DFT results

| Formula | Space group | System | Functional | Remark | Result |
|---|---|---|---|---|---|
| near-interfacial O_i defect in an a-HfO2/a-InGaZn4O7 stack | - | depth 1.6 Å in amorphous HfO2 measured from interface 2, 1 O bonds in the +2 charge state, 1 Hf + 1 In + 2 Zn bonds in the -2 charge state | HSE06 | one site in one model; the defect moves or rebonds away from this site; its depth differs with its charge; this method missed its lab check | effective correlation energy U (charge 0) -0.05 eV; effective correlation energy U (charge -1) 0.08 eV |
| β-Si3N4 | P63/m, hexagonal | (Si_N + O_N) complex, charge -1, spin 1/2, on the N site with 3 Si at a mean 1.74 Å and the N site with 3 Si at a mean 1.74 Å, about C1 symmetry, nucleus: Si with 3 Si at 2.17 to 2.19 Å, part of the defect, 2.54 Å from the atom with the most spin | HSE06 | the isotropic part lacks core polarization | isotropic ²⁹Si hyperfine coupling a -140 MHz; axial ²⁹Si hyperfine coupling b (A∥ = a + 2b) 8.89 MHz |
| cubic Y2O3 | - | Sb_Y defect, at the Y site with 6 O neighbors (average distance 2.28 Å), spin moment 0 μB in the 0 charge state and 1 μB in the -1 charge state, with the -1 charge state in a metastable structure | r²SCAN | one charge is never the lowest (negative U); from an extrapolated curve; such values missed their lab check | relaxation energy (charge -1, from the geometry of charge 0) 1.66 eV; Huang Rhys factor (charge -1, from the geometry of charge 0) 75 |
| a shorted capacitor of wurtzite Al0.67Sc0.33N (0001) between Pt(111) electrodes | - | 8 cation planes thick, ordered alloy with zigzag chains of the rarer cation, fcc Pt strained to fit the film, abrupt single-domain model, polarized from bottom to top, with one N vacancy in the layer of cation plane 4 from the bottom, one per 55 Å², neutral cell, planes counted from the interface that the polarization points away from | r2SCAN+rVV10 | not checked against measurements | out-of-plane polar cation-anion offset in cation plane 7 0.54 Å; out-of-plane polar cation-anion offset in cation plane 8 0.60 Å |